Computed values

Compound, Symmetry, Case, Functional, Remark, Result
gaseous Co(CO)(NO)(PF3), -, name: carbonyl(nitrosyl)(trifluorophosphine)cobalt, r2SCAN-D4//ωB97X-D3(BJ), not checked against measurements, IP_vert 8.31 eV; IE_ad 7.99 eV; vertical electron affinity (VEA) 1.63 eV; AEA 2.16 eV
bare Ru(0001), -, "reaction [C4H7O]* + Hf(MeCp)2Me(OMe) → Me* + [C4H7O]Hf(MeCp)2(OMe)* (Hf(MeCp)2Me(OMe) = methoxo(methyl)bis(methylcyclopentadienyl)hafnium) at a full inhibitor layer of butanal (bound by butanal → C4H7O* + ½ H2; 3.8 per nm²), 1.57 nm² cell, gas at 10 Pa", transition-state theory on rev-vdW-DF2//r2SCAN+rVV10, "not checked against measurements; a product has no bond to the surface, and might desorb; an unconfirmed saddle; the product can fall back, so it assumes a further step that takes 1 s; with estimated vibrations", "log10(r_net / s⁻¹) per site at 150 °C, competing reactions neglected -13.6; log10(r_net / s⁻¹) per site at 250 °C, competing reactions neglected -11.9; log10(r_net / s⁻¹) per site at 350 °C, competing reactions neglected -10.7"
oxygen vacancy (V_O) close to the interface between amorphous SiO₂ and amorphous InGaZnO₄, -, "a-SiO₂ side, 5.6 Å from interface 1, site with 2 Si nearest neighbors, Fermi level at the valence band maximum of a-InGaZnO₄, O₂ molecule reference", HISS, one site in one model; not checked against measurements, formation energy of the 0 charge state 5.96 eV
metallic rhodium, Fm3̄m, "(111) coherent twin boundary, biaxially stretched by 2% in the plane", PBEsol on r2SCAN geometries, not checked against measurements, planar fault energy 85.3 mJ/m²
monoclinic hafnium dioxide, -, "Fe substituting for Hf (Fe(Hf)), charge +1, spin 5/2, about C1 symmetry, nucleus: O with 1 Fe at 2.05 Å and 3 Hf at 2.10 to 2.22 Å, 2.05 Å from the atom with the most spin", hybrid DFT (HSE06), -, "isotropic hyperfine parameter a for ¹⁷O -13.6 MHz; oxygen-17 anisotropic hyperfine constant b, defined by A∥ = a + 2b -3.54 MHz; ¹⁷O quadrupole coupling constant -1.81 MHz; EFG asymmetry parameter η 0.30; spin density integrated over the atom's Voronoi cell 0.120 electrons; s-orbital spin population in the atom's PAW sphere 0.008 electrons"
rock-salt tin monoarsenide, -, at the r2SCAN equilibrium geometry, r2SCAN with spin–orbit coupling + Boltzmann transport with a constant mean free path, not checked against measurements, "transverse orbital magnetoresistance Δρ/ρ at Bλ = 100 T nm (averaged over three axes) 0.24 %; transverse orbital magnetoresistance Δρ/ρ at Bλ = 1000 T nm (averaged over three axes) 9.0 %; relative resistivity change from orbital motion in a longitudinal magnetic field, averaged over three axes at Bℓ = 100 T nm 0.059 %; relative resistivity change from orbital motion in a longitudinal magnetic field, averaged over three axes at Bℓ = 1000 T nm 3.4 %"
InGaZnO₄ in the amorphous phase, -, "In atom (bonded to 6 O; 2.75 Å from the defect) at interstitial H (charge -1; as a hydroxyl; nearest metals Zn at 2.5 Å, Ga at 2.7 Å, Zn at 2.7 Å, In at 2.8 Å and Zn at 2.8 Å)", LAK on r2SCAN geometries, "such values missed their lab check, which had only other elements; a learned potential made the glass; metals trap two of the electrons, and in HSE06 such forms are almost never as stable as charge +1; includes a lasting rearrangement of the glass", QCC C_Q for In-115 -275 MHz
"Si occupying Ni sites at a symmetric tilt boundary in CsCl-type NiAl (Σ = 5, boundary plane (210), tilt axis [001])", -, areal solute density 5.45 atoms/nm², DFT (r2SCAN), -, "min. Si-Ni interatomic distance, d_min 2.31 angstrom; min. Si-Al interatomic distance, d_min 2.49 angstrom; shortest Si–Si interatomic distance 2.86 angstrom; additional expansion perpendicular to the boundary plane vs. the clean boundary 0.10 angstrom"
two-atom system of uncharged Fe and W in free space, -, "state: lowest found, ratio: interaction energy / unscreened nuclear repulsion energy", scalar-relativistic r2SCAN, "not checked against measurements; lacks spin-orbit coupling, which matters here", screening function Φ(R = 1.6 Å) 8.61e-05; screening function Φ(R = 1.8 Å) -7.3e-05; screening function Φ(R = 2 Å) -0.000131
gas-phase bond fission of HfClBr₃ yielding HfBr₃ + Cl, -, -, ωB97M-V//ωB97X-D3(BJ), not checked against measurements, bond cleavage energy at 0 K 5.21 eV
non-crystalline SiCN hydrogenated to 21 at.% H (cell formula Si₄₆N₃₂C₂₆H₂₈), -, "one HCl molecule, one simulation cell's bottleneck, Si11C5N6 ring, centered 1.77 Å from the closest atom of the pristine glass, closest contact H···H = 1.42 Å", r2SCAN on r2SCAN+rVV10 geometries, "not checked against measurements; the glass is a bond-switching model; for the intact gas, which may also react with the glass", "permeation activation energy EP (maximum along the most favorable pathway through the glass, measured from the free gas) 1.13 eV"
carborundum, F4̄3m, "intrinsic stacking fault (ISF) on (111), at a hole carrier density nh of 2×10^20 cm^-3", PBEsol on r2SCAN geometries, not checked against measurements, planar fault energy -4.9 mJ/m²
bare α-Al2O3(0001), -, "Cl atom (bonded to Al of the surface) of the adsorbed product of the step MoCl5 → MoCl4* + Cl*, coverage 0.73 per nm²", PBEsol ΔSCF on r2SCAN+rVV10 geometries, "its lab check passed, but had no case like this; the product may have lower forms", BE(Cl 2p3/2) relative to E_vac of the surface prior to adsorption (single-line experimental calibration) 203.53 eV
monoclinic (P21/c) ZrO2 with Ca on 6.25% of the cation sites and W on 6.25% of the cation sites, -, "stress-free, one quasi-random Zr28Ca2W2O64 cell", DFT (r2SCAN), not checked against measurements, pseudocubic short-axis length 5.156 angstrom; intermediate-length cell edge in the pseudocubic setting 5.228 angstrom; longest pseudocubic lattice constant 5.329 angstrom
"Y,F-codoped polar orthorhombic ZrO₂ (Pca2₁) with Y on 3.12% of cation sites and F on 1.56% of anion sites", -, "fully relaxed, single Zr₃₁YO₆₃F SQS", DFT (PBEsol), -, "εr^S (static, mean) 26.0; εa at fixed strain (static, long axis) 22.4; static relative permittivity εr along the b axis at constant strain 28.4; εcc(0) at fixed strain, c being the polar axis 27.3"
diamond-structure Si (Fd-3m) in which Sb replaces 1.56% of the atoms (N_Sb = 7.7×10²⁰ cm⁻³), -, "without spin-orbit coupling, periodic arrangement of neutral dopant atoms, undoped bulk r2SCAN cell dimensions", TASK on r2SCAN geometries, the same calculation in HSE06 missed its lab check, EF − EV 1.232 eV; electron conductivity effective mass 0.349 m0; unscreened plasma frequency 1.75 eV